{"formula": "molybdenum phosphide (MoP)", "sg": "P-6m2", "case": "solute Sn atoms, chemical-potential range limited by precipitation of the pure elements or by vacancies forming spontaneously, without other compounds as competing phases", "xc": "optB86b-vdW on r2SCAN geometries", "remark": "the same calculation in r2SCAN missed its lab check", "activation energy for P-vacancy-mediated diffusion at equilibrium under Mo-rich conditions, referenced to the most stable site [eV]": 3.81, "equilibrium activation energy Q for diffusion via P vacancies in the P-rich limit, measured from its lowest-energy site [eV]": 5.18}
{"formula": "WH3Cl2 + AlH3 → WH4Cl + AlH2Cl (gas-phase ligand exchange)", "xc": "ωB97X-D3(BJ)", "r_W–H (new bond in product 1) [angstrom]": 1.70, "Mayer bond order between the newly bonded W and H atoms in the first product": 0.98, "Hirshfeld charge q(W) in the first product [e]": 0.42, "length of the new aluminum–chlorine bond in the second reaction product [angstrom]": 2.10, "Mayer bond order between the newly bonded Al and Cl atoms in the second product": 1.18, "Hirshfeld partial charge q(Al) in the second product [e]": 0.52}
{"formula": "SiO2/Si0.75Ge0.25(001) strained to Si", "case": "Si dangling bond (backed by two Si and one Ge, a model of the Pb1 centre) near the interface, 1.0 Å into the Si0.75Ge0.25 from interface 1, total charge 0, reaction: Si-H → H in one of that atom's back bonds", "xc": "DFT-HSE06", "remark": "one path at one site in one model; this method missed its lab check", "ΔE‡ (forward) [eV]": 1.95, "activation energy of the reverse reaction [eV]": 0.06, "reaction energy, ΔE [eV]": 1.89}
{"formula": "hexagonal lanthanum(III) oxide", "sg": "P-3m1", "case": "N_O defect, overall spin moment 1 μB when the defect charge is +2, 0 μB when it is +1", "xc": "HISS", "remark": "one charge is never the lowest (negative U); such barriers missed their lab check, and real ones can be far lower", "ΔE_b for electron capture, q = +2 (classical, from potential energy curves along the configuration coordinate) [eV]": 0.90, "Marcus electron-capture barrier, q = +2 [eV]": 0.67}
{"formula": "adsorbate-free Ru(0001)", "case": "band of the skeletal bend at C bonded to two C and O (mixed with the rock of CH3 bonded to C; the 2nd highest in wavenumber of 4 such; 2 modes per cell) at the reacting site after the step Cu(acac)2 → Cu(acac)* + acac*, in-plane cell area of 1.0 nm²", "xc": "r2SCAN+rVV10", "remark": "such values missed their lab check in r2SCAN+rVV10; the product may have lower forms", "intensity-weighted mean harmonic frequency [cm^-1]": 508, "harmonic wavenumber ν̃ of the deuterated analogue (D instead of H) [cm^-1]": 467}
{"formula": "pristine C54 TiSi2(001)", "case": "surface Ti atom (bonded to 8 Si, and to Cl of the adsorbate; 0.1 Å above the adsorbate-free surface's top heavy atom; one of 2 alike) beside intact adsorbed MoOCl4, areal coverage of 0.64 per square nanometer", "xc": "PBEsol ΔSCF on r2SCAN+rVV10 geometries", "remark": "its lab check passed, but had no case like this; the thin slab distorts; the surface is metastable, as it has a lower form; partly dissociated, with a bond stretched by over 18%; its calibration, in a metal, may not carry over; at best metastable, as a reacted form is lower", "Ti 2p3/2 BE (vs. E_F, one-point calibration to experiment) [eV]": 453.97}
{"formula": "reaction Zr(CH3CH(CH2)CH3)CpCl2* + H* → ZrCpCl2* + CH3CH(CH3)CH3* on Al-terminated D023-ZrAl3(110)", "xc": "harmonic transition-state theory on r2SCAN+rVV10//rev-vdW-DF2", "remark": "the same calculation in rev-vdW-DF2 missed its lab check on barriers", "log₁₀(k_1/s⁻¹), forward step, per site with θ = 1 for each adsorbed reactant, T = 200 °C": 5.4, "log₁₀(k_1/s⁻¹), forward step, per site with θ = 1 for each adsorbed reactant, T = 300 °C": 6.8, "log₁₀(k_1/s⁻¹), forward step, per site with θ = 1 for each adsorbed reactant, T = 400 °C": 7.7, "lg(k_rev/s⁻¹) at 300 °C, site-normalised, unit coverages": -2.8}
{"formula": "amorphous InGaZnO4 cooled from the melt at 3 K/ps", "case": "O atom (bonded to 1 In, 1 Ga and 2 Zn; 3.41 Å from the defect) at an O vacancy with one H 2.2 Å away (charge -1; as H on metal; the missing O was bonded to 1 In, 1 Ga and 2 Zn; the metals nearest to the vacant site are Ga at 1.7 Å, Zn at 1.8 Å, Zn at 2.3 Å, In at 2.4 Å and Zn at 2.9 Å)", "xc": "LAK on r2SCAN geometries", "remark": "such values missed their lab check; a learned potential made the glass; metals trap two of the electrons, and in HSE06 such forms are almost never as stable as charge +1", "¹⁷O quadrupolar coupling constant C_Q [MHz]": 1.79}
{"formula": "reaction SnCl2(g) + Si2Cl6(g) → Sn(SiCl3)Cl(g) + SiCl4(g)", "xc": "ωB97X-D3(BJ)", "r_Sn–Si (new bond in product 1) [angstrom]": 2.61, "Mayer bond order between the newly bonded Sn and Si atoms in the first product": 0.89, "Hirshfeld charge q(Sn) in the first product [e]": 0.38, "length of the new silicon–chlorine bond in the second reaction product [angstrom]": 2.02, "Mayer bond order between the newly bonded Si and Cl atoms in the second product": 1.25, "Hirshfeld partial charge q(Si) in the second product [e]": 0.34}
{"formula": "Al2O3/In0.5Ga0.5As(001) stack (cation-terminated substrate)", "case": "Al atom (bonded to 4 O at 1.71 to 1.81 Å; 1.9 Å from the defect's centre; 1.9 Å into the amorphous Al2O3 from the interface) at an O vacancy (charge +2; at the interface) in a stack", "xc": "HSE06 ΔSCF", "remark": "atoms' shifts narrowly missed their lab check; one small model of the interface; the alloy is an ordered stand-in; the frozen core made Al's shifts 12% off in test molecules", "Al 2p core-level shift relative to the same atom in the defect-free structure [eV]": 1.11}
{"formula": "Ti2N", "sg": "P42/mnm", "case": "Sb migration by the vacancy mechanism, on Ti's site, paired with a vacancy of Ti", "xc": "optB86b-vdW on r2SCAN geometries", "remark": "not checked against measurements; activation energies built on it missed their lab check", "migration barrier in all three dimensions [eV]": 2.64, "highest transition-state energy among the impurity hops, referenced to the ground-state impurity–vacancy complex [eV]": 2.14}
{"formula": "aminated (001) surface of monoclinic HfO2 with 3.8 bridging NH2 and 3.8 bridging OH groups per nm²", "case": "O atom (in C6O6W; bonded to C; 4.7 Å above the adsorbate-free surface's top heavy atom) of reacted W(CO)6 (turned into C6H2NO6W (with NH2 from the slab, on Hf)), areal coverage of 0.95 per square nanometer", "xc": "PBEsol ΔSCF on r2SCAN+rVV10 geometries", "remark": "its lab check passed, but had no case like this; the surface is metastable, as it has a lower form; other products may be lower", "BE(O 1s) relative to E_vac of the surface prior to adsorption (single-line experimental calibration) [eV]": 537.19, "oxygen 1s core-electron binding energy shift (ΔCEBE) from the same level in the substrate [eV]": 2.38}
{"formula": "substrate-free Hf0.5Zr0.5O2 film 6 cation layers thick, cut parallel to the (001) plane of the antipolar Pbca crystal", "case": "indexed on a 10.0 × 5.2 × 5.1 Å cell, Hf and Zr in alternate planes, bare, doped with 1 Ti for Hf per 53 Å² cell, dopants in the outermost cation layer", "xc": "PBEsol on r2SCAN+rVV10 geometries", "remark": "the same calculation in r2SCAN+rVV10 missed its lab check", "dopant segregation energy from the center of the film (negative when segregation is favored) [eV per Ti]": -1.011}
{"formula": "(100)-oriented orthorhombic Hf0.5Zr0.5O2 on amorphous SiO2", "case": "Si atom (bonded to 4 O at 1.58 to 1.69 Å; 2.7 Å from the defect's centre; 1.0 Å into the amorphous SiO2 from the interface) at an O vacancy with added H (charge +1; 0.4 Å into the orthorhombic Hf0.5Zr0.5O2 from the interface) in a stack", "xc": "r2SCAN ΔSCF on HSE06 geometries", "remark": "atoms' shifts narrowly missed their lab check; one small model of the interface; the alloy is an ordered stand-in; includes a wider rearrangement of the stack; the frozen core made Si's shifts 12% too large in test molecules", "Si 2p binding energy shift relative to the average inside the defect-free amorphous SiO2 [eV]": 0.41}
{"formula": "the reaction SiCl2* → SiCl* + Cl* on Si-terminated Mo3Si(110) precovered with 14.8 Si per nm²", "case": "1.35 nm² cell", "xc": "rev-vdW-DF2", "remark": "this method missed its lab check on clean surfaces' barriers; the layer has a lower arrangement that the search missed", "transition-state energy relative to the gas-phase reactant [eV]": -1.42, "transition-state destabilisation relative to the clean surface, both energies referenced to the gas (positive = less stable) [eV]": 0.54}
{"formula": "an extra Co atom in amorphous TeO2", "case": "mean over cells' lowest sites", "xc": "PBEsol on r2SCAN geometries", "remark": "not checked against measurements; a learned potential made the glass", "transition level ε(3+/2+) measured from the VBM [eV]": 0.82}
{"formula": "single interstitial In atom in a-Ru80P20", "case": "starting positions at the largest voids, after relaxation, mean over sites", "xc": "DFT-r2SCAN", "remark": "not checked against measurements; a learned potential made the glass", "E_sol (ref. bulk In) [eV]": 1.31}
{"formula": "adsorbate-free Pd(111)", "case": "surface Pd atom (bonded to 9 Pd, and to Mo of the adsorbate; 0.1 Å above the adsorbate-free surface's top heavy atom) beside intact adsorbed MoO2Cl2, areal coverage of 0.95 per square nanometer", "xc": "r2SCAN on r2SCAN+rVV10 geometries", "remark": "at best metastable, as a reacted form is lower", "Bader charge on Pd in the ground state [e]": -0.21, "Pd Bader charge (core-hole state, incl. hole charge) [e]": -0.01}
{"formula": "diamond (Fd-3m) with Sb on 3.12% of the C sites (5.5×10²¹ cm⁻³)", "case": "periodic array of neutral dopants, at the undoped r2SCAN lattice, no spin-orbit coupling", "xc": "DFT-r2SCAN", "remark": "the same calculation in HSE06 missed its lab check", "theoretical carrier-induced bandgap shift at matched electron density (undoped host, uniform neutralising background) [eV]": -0.029, "m*_opt (undoped host + jellium, same electron concentration) [m_0]": 0.467, "unscreened plasma frequency of the undoped host with the same number of electrons in a jellium background [eV]": 4.05}
{"formula": "Mo dissolved interstitially in a-SiCN:H with 21% H", "case": "E_F = (E_VBM + E_CBM)/2", "xc": "PBEsol on r2SCAN geometries", "remark": "not checked against measurements; the glass is a bond-switching model; no lower charge was tried; the guest binds to a flaw of the glass in some cells", "thermodynamically stable charge state [e]": 0.00}
{"formula": "non-crystalline As2Se3", "case": "one HF molecule, transition state at a single cell's bottleneck: centre to nearest atom of the empty glass 2.24 Å, shortest guest–glass separation H···Se 2.04 Å", "xc": "r2SCAN+rVV10", "remark": "a learned potential made the glass; a lower path may be missing", "highest harmonic normal-mode frequency of the gas species with the glass network fixed [cm^-1]": 3100, "harmonic wavenumber ν̃ of the 2nd highest guest mode in a rigid glass matrix [cm^-1]": 690, "3rd highest guest harmonic frequency in the frozen-host approximation [cm^-1]": 540, "4th largest harmonic wavenumber of the guest species with the host immobilized [cm^-1]": 240, "5th largest harmonic wavenumber of the guest species with the host immobilized [cm^-1]": 180}
{"formula": "TiN(100) with each replaced N exchanged for 3 Cl, 2.8 per nm², starting from the bare surface", "case": "recoil ejection of Cl from the surface, Cl bonded to 3 Ti atoms of the slab and 1.02 Å lower than the highest atom, initial velocity along the outward normal, 0.71 nm² supercell, T = 0 K", "xc": "r2SCAN+rVV10 on r2SCAN geometries", "remark": "not checked against measurements", "energy to remove a neutral Cl atom to infinity without relaxation [eV]": 5.04}
{"formula": "InMe3 adsorbed on diamond(111), with one H on each top C atom", "case": "intact molecule, surface coverage 1.14 nm^-2", "xc": "HSE06-D3//r2SCAN+rVV10", "remark": "not checked against measurements", "E_ads (negative for stable adsorption) [eV]": -0.58}
{"formula": "reaction Ti(CH3)Cl3* → Ti(CH2)Cl3* + H* on Al-terminated γ-TiAl(110) precovered with 8.8 Cl per nm²", "case": "in-plane cell area 1.37 nm²", "xc": "harmonic transition-state theory on rev-vdW-DF2", "remark": "this method missed its lab check on clean surfaces' barriers; the surface itself rearranges; the layer rearranges into a lower form than its reference; an adsorbed state may be short-lived; the layer has a lower arrangement that the search missed; counts from the reactant's rearranged layer; the search may have missed a lower arrangement of the layer; may include a further rebuilding of the surface; the layer is metastable; may be too fast, as any rise to the separated fragments isn't counted", "log10 of the rate constant of the forward reaction in s⁻¹ at 200 °C": -0.2, "log10 of the rate constant of the forward reaction in s⁻¹ at 300 °C": 1.9, "log10 of the rate constant of the forward reaction in s⁻¹ at 400 °C": 3.4}